Calculated properties

AlBiO3 (I4/mcm, #140), at 16 GPa / DFT (PBEsol) / cell volume per atom: 10.0 Å³/atom
CdGeN2 (R3m, #160) / PET-OMAD-S (machine-learned potential) (remark: without LO-TO splitting) / highest Γ-point phonon frequency: 833 1/cm
CdSrAsCl (Pmm2, #25) / PBE+D3(BJ) / formation enthalpy: -1.12 eV/atom
VTiBa2O6 (P4/mmm, #123) / SCAN / net spin moment: 0.10 Bohr magnetons per atom